Calculated properties

We ran r²SCAN on CsCl-type InPd (+0.75% [111] uniaxial strain) and found that its density of states within about 0.2 eV of the Fermi level is 0.311 states/eV per atom, its mean Fermi velocity is 11.13 10⁵ m/s, its energy relative to the unstrained cell is 0.264 meV/atom and its uniaxial stress, positive in tension is 0.903 GPa. We ran r2SCANh on the thallium scandium sulfide TlScS2 (P6_3/mmc, No. 194) and found that its calculated smallest direct gap is 2.638 eV.